DFT results

Calculations on intermetallic Ag2AuBi (Cmcm, orthorhombic) with r2SCAN yield an interband imaginary permittivity ε″ at 3 eV of 11 and an interband imaginary permittivity ε″ at 5 eV of 4.6.
With r2SCAN, we obtain for RuO2 (ruthenium oxide) (Pbcn, orthorhombic) an interband imaginary permittivity ε″ at 3 eV of 4.8 and an interband imaginary permittivity ε″ at 5 eV of 5.5.
Calculations on Nb5ZnB2 (niobium zinc boride) (I4/mcm, tetragonal) with r2SCAN yield an interband imaginary permittivity ε″ at 0.5 eV of 79, an interband imaginary permittivity ε″ at 0.75 eV of 52, an interband imaginary permittivity ε″ at 1 eV of 34, an interband imaginary permittivity ε″ at 1.25 eV of 32, an interband imaginary permittivity ε″ at 1.5 eV of 29 and an interband imaginary permittivity ε″ at 2 eV of 23.
Calculations on Ba4IrI2Br (P2/m, monoclinic) with r2SCAN+rVV10 yield an interband imaginary permittivity ε″ at 0.5 eV of 9.2, an interband imaginary permittivity ε″ at 0.75 eV of 5.1, an interband imaginary permittivity ε″ at 1 eV of 2.2, an interband imaginary permittivity ε″ at 1.25 eV of 1.6, an interband imaginary permittivity ε″ at 1.5 eV of 1.4 and an interband imaginary permittivity ε″ at 2 eV of 2.2.
With r2SCAN, we obtain for intermetallic Ni2CuZn4 (I4/mmm, tetragonal) an interband imaginary permittivity ε″ at 3 eV of 11 and an interband imaginary permittivity ε″ at 5 eV of 6.0.
With r2SCAN, we obtain for Sc3SnCN (P-3m1) an interband imaginary permittivity ε″ at 3 eV of 9.7 and an interband imaginary permittivity ε″ at 5 eV of 7.1.
Calculations on CaLaPdSi2 (calcium lanthanum palladium silicide) (C2/m, monoclinic) with r2SCAN yield an interband imaginary permittivity ε″ at 3 eV of 9.5 and an interband imaginary permittivity ε″ at 5 eV of 7.4.
With r2SCAN, we obtain for intermetallic Pd5Al (P-62m, hexagonal) an interband imaginary permittivity ε″ at 0.5 eV of 79, an interband imaginary permittivity ε″ at 0.75 eV of 55, an interband imaginary permittivity ε″ at 1 eV of 50, an interband imaginary permittivity ε″ at 1.25 eV of 39, an interband imaginary permittivity ε″ at 1.5 eV of 27 and an interband imaginary permittivity ε″ at 2 eV of 18.
With r2SCAN, we obtain for W8Mn (I4/mmm) an interband imaginary permittivity ε″ at 3 eV of 19 and an interband imaginary permittivity ε″ at 5 eV of 19.
Calculations on intermetallic SrAg2Zn2 (I4/mmm, tetragonal) with r2SCAN yield an interband imaginary permittivity ε″ at 3 eV of 2.9 and an interband imaginary permittivity ε″ at 5 eV of 3.9.
With r2SCAN, we obtain for Sc2IrIn (P4/mmm) an interband imaginary permittivity ε″ at 3 eV of 12 and an interband imaginary permittivity ε″ at 5 eV of 14.
Calculations on Ag4Au5Zn (P4/mmm) with r2SCAN yield an interband imaginary permittivity ε″ at 3 eV of 5.4 and an interband imaginary permittivity ε″ at 5 eV of 4.3.
With r2SCAN+rVV10, we obtain for Tb4Sb3 (terbium antimonide) (I-43d, cubic) an interband imaginary permittivity ε″ at 0.5 eV of 79, an interband imaginary permittivity ε″ at 0.75 eV of 14, an interband imaginary permittivity ε″ at 1 eV of 12, an interband imaginary permittivity ε″ at 1.25 eV of 17, an interband imaginary permittivity ε″ at 1.5 eV of 14 and an interband imaginary permittivity ε″ at 2 eV of 9.9.
With r2SCAN, we obtain for RuIr2Zn (P4/mmm) an interband imaginary permittivity ε″ at 3 eV of 21 and an interband imaginary permittivity ε″ at 5 eV of 8.1.
Calculations on La2Pd3Al4Ge (lanthanum palladium aluminum germanide) (P-4m2, tetragonal) with r2SCAN yield an interband imaginary permittivity ε″ at 0.5 eV of 91, an interband imaginary permittivity ε″ at 0.75 eV of 53, an interband imaginary permittivity ε″ at 1 eV of 31, an interband imaginary permittivity ε″ at 1.25 eV of 21, an interband imaginary permittivity ε″ at 1.5 eV of 21 and an interband imaginary permittivity ε″ at 2 eV of 18.
With r2SCAN, we obtain for La4Rh8P9 (lanthanum rhodium phosphide) (Cmcm, orthorhombic) an interband imaginary permittivity ε″ at 3 eV of 13 and an interband imaginary permittivity ε″ at 5 eV of 9.1.